{"formula": "half-Heusler LiGaSi", "xc": "PET-OMAD-S (machine-learned potential)", "bulk modulus [GPa]": 61}
{"formula": "LaAgSb₂", "sg": "P4/nmm", "xc": "GGA-PBE", "remark": "doubtful: the k-mesh, or the interpolation on it, may be too coarse", "density of states within about 0.2 eV of the Fermi level [states/eV per atom]": 0.273}